rev-vdW-DF2 predicts that CH3NH2 adsorbed on Si/Ti-terminated Ti5Si3(0001) (remark: the program warned about an electronic state) has a shortest N-Ti distance (adsorbate N, surface Ti) of 2.24 Å, an internal C-H bond length of the adsorbate of 1.10 Å, an internal C-N bond length of the adsorbate of 1.48 Å and an internal N-H bond length of the adsorbate of 1.03 Å.